Simulation summary

rhombohedral Na3LuCl6 [R3], V_Na^{0} defect (site 3 of 3), 30-atom host supercell by r²SCAN -> mean outward shift of the defect site's first shell of neighbours 0.085 Å, largest shift of a host atom 0.111 Å
monoclinic La4RuAu(001) slab [C2/c], 12.2 Å slab by r2SCAN+SOC (remark: doubtful: it includes the strain energy of another functional's geometry) -> surface energy 0.94 J/m²